crystal; case; theory; remark; ΔE_seg from a bulk Cu interstitial site (negative = attractive) [eV]
O at the fcc Cu Σ13 (431)[-111] symmetric tilt boundary; substituting for Cu on the boundary plane, one solute atom per 0.98 nm²; r2SCAN; this method missed its lab check; -1.21